r2SCAN50 gives LiYNiSi (F-43m) a calculated bandgap of 2.4 eV.
MACE-MPA-0 (machine-learned potential) gives sodium gallium lead oxide (NaGaPbO₄) (I4̄) (remark: without LO-TO splitting) a highest-frequency Γ mode without LO–TO splitting of 634 1/cm.
r2SCAN+D4 gives CaMgS2 (P4/mmm) (+3.6% biaxial strain in the (001) plane) an atomic volume of 22 Å^3/atom.
BEEF-vdW gives intermetallic LiTiPdTl (F4̄3m) a bulk modulus K of 93 GPa.